DFT results

| Formula | Space group | Functional | Result |
|---|---|---|---|
| As2 In2 Sr1 | P63/mmc | HSE06 | calculated band gap 0.3 eV |
| C14H16MgN2O12 | P-1 | r2SCAN+rVV10 | quadrupole coupling size (Mg) 4.04 MHz; highest NQR line (Mg) 1.18 MHz |